{"compound": "rhombohedral CoRuSi4", "space_group": "R-3m, #166", "system": "at 5 gigapascals", "method": "PBEsol", "density of states within about 0.2 eV of the Fermi level [states/eV per atom]": 0.345}
{"compound": "monoclinic ScGa5N6", "space_group": "Cm, #8", "method": "GFN1-xTB (tight binding)", "lowest optical phonon at the zone centre (negative if imaginary) [cm⁻¹]": 73.54}